{"compound": "cobalt nickel germanide (CoNiGe2)", "space_group": "#4", "method": "PBEsol", "V/N [A^3/atom]": 12.2}